Simulation summary

When single Mo atom on freestanding 1H-MoSe2 monolayer with one Se vacancy in the top Se layer is calculated with rev-vdW-DF2 on r2SCAN+rVV10 geometries (remark: the same calculation in r2SCAN+rVV10 missed its lab check), the binding energy at the most stable site, relative to the free atom (positive = bound) is 4.31 eV and the energy relative to an adatom on the pristine sheet at its deepest site is -3.20 eV. When a single S atom on freestanding graphene with a pore formed by removing one C₆ ring and replacing the 6 edge atoms with N is calculated with RPBE-D3(0) on r2SCAN+rVV10 geometries (remark: barely checked against measurements), the binding energy at the most stable site (relative to the free atom, positive if bound) is 1.57 eV.